DFT results

Q: What does hybrid DFT (HSE06) give for Ca substituting for Ga (Ca_Ga) in GaN (charge state +1, S = 1, approximately Cs symmetry)?
A: The sum of Ca atomic spin populations is 0.09 electrons, the sum of Ga atomic spin populations is -0.05 electrons and the sum of N atomic spin populations is 1.96 electrons.